Computed values

amorphous SiO2 with 4.1 OH/nm², MoF6 adsorbed on a full inhibitor layer of acetic acid (bound by AcOH + OH* → C2H3O2* + H2O; 3.4 per nm²), A = 1.45 nm² per cell / rev-vdW-DF2//r2SCAN+rVV10 (remark: not checked against measurements; one patch of a glass that a learned potential made; the slab has a lower form) / molecular E_ads, negative for exothermic adsorption -0.24 eV
clean W(110), pentakis(dimethylamido)tantalum adsorbed, A = 1.13 nm² per cell / r2SCAN+rVV10 (remark: the adsorbed molecule has a nearly broken bond) / molecular E_ads, negative for exothermic adsorption -2.64 eV
amorphous TiO2 with 4.1 OH/nm², tricarbonyl(trimethylenemethane)ruthenium adsorbed on a full inhibitor layer of ethanol (bound by EtOH + OH* → C2H5O* + H2O; 4.1 per nm²), A = 1.46 nm² per cell / HSE06-D3(BJ)//r2SCAN+rVV10 (remark: not checked against measurements; one patch of a glass that a learned potential made) / molecular E_ads, negative for exothermic adsorption -0.77 eV
amorphous Al2O3 with 7.2 OH per nm², tetrakis(dimethylamido)molybdenum adsorbed on a full inhibitor layer of bis(dimethylamino)dimethylsilane (bound by SiMe2(NMe2)2 + H* → SiC4H12N* + C2H7N; 1.8 per nm²), less one molecule per cell,, 1.11 nm² cell / HSE06-D3(BJ)//r2SCAN+rVV10 (remark: not checked against measurements; includes a rearrangement of the surface; its electronic state is in doubt; one patch of a glass that a learned potential made; the slab has a lower form) / molecular E_ads, negative for exothermic adsorption -1.40 eV
bare TiN(100), bis(cyclopentadienyl)ruthenium adsorbed on a full inhibitor layer of butanal (bound by butanal → C4H7O* + ½ H2; 5.6 per nm²), 1.78 nm² cell / rev-vdW-DF2//r2SCAN+rVV10 (remark: not checked against measurements; its electronic state is in doubt) / molecular E_ads, negative for exothermic adsorption -0.49 eV
clean C54-TiSi2(001), MoCl5 adsorbed on a full inhibitor layer of butylphosphonic acid (bound by BuPO3H2 → PC4H10O3* + H*; 3.8 per nm²), less one molecule per cell,, A = 1.57 nm² per cell / r2SCAN+rVV10 (remark: not checked against measurements; includes a rearrangement of the surface; the adsorbed precursor is ionized, so this holds only at about one per cell; the slab has a lower form) / molecular E_ads, negative for exothermic adsorption -2.39 eV
clean Mo(110), bis(ethylcyclopentadienyl)ruthenium adsorbed on a full inhibitor layer of ethanol (bound by EtOH → C2H5O* + ½ H2; 5.9 per nm²), less one molecule per cell,, A = 1.54 nm² per cell / r2SCAN+rVV10 (remark: not checked against measurements; the reference layer relaxed to a lower form) / molecular E_ads, negative for exothermic adsorption -0.73 eV
amorphous MoO3 with 4.1 OH/nm² (model of the native oxide on Mo), tricarbonyl(2,3-dimethylbutadiene)ruthenium adsorbed, A = 1.46 nm² per cell / r2SCAN+rVV10 (remark: not checked against measurements; an electron probably moves on adsorption; one patch of a glass that a learned potential made) / molecular E_ads, negative for exothermic adsorption -0.96 eV
Cu2O(100) with 5.6 bridging OH per nm² (a model of copper's native oxide), H2O adsorbed on a full inhibitor layer of acetic acid (bound by AcOH + OH* → C2H3O2* + H2O; 5.6 per nm²), 1.43 nm² cell / HSE06-D3(BJ)//r2SCAN+rVV10 (remark: r2SCAN+rVV10 missed its lab check on layers' densities and losses; the reference surface relaxed to a lower form) / molecular E_ads, negative for exothermic adsorption -0.28 eV
amorphous HfO2 with 6.7 OH/nm², MoCl5 adsorbed, A = 1.19 nm² per cell / r2SCAN+rVV10 (remark: not checked against measurements; includes a rearrangement of the surface; one patch of a glass that a learned potential made) / molecular E_ads, negative for exothermic adsorption -2.93 eV
amorphous Si3N4 with 4.3 NH2 and 4.3 NH per nm², diethyl sulfide adsorbed, 1.16 nm² cell / r2SCAN+rVV10 (remark: not checked against measurements; one patch of a glass that a learned potential made; the slab has a lower form) / molecular E_ads, negative for exothermic adsorption -0.66 eV
clean Ru(0001), MoO2Cl2 adsorbed on a full inhibitor layer of bis(dimethylamino)dimethylsilane (bound by SiMe2(NMe2)2 → SiC6H17N2* + ½ H2; 1.9 per nm²), A = 1.57 nm² per cell / r2SCAN+rVV10 (remark: not checked against measurements; it binds more strongly between the inhibitors; the adsorbed precursor is ionized, so this holds only at about one per cell) / molecular E_ads, negative for exothermic adsorption -1.11 eV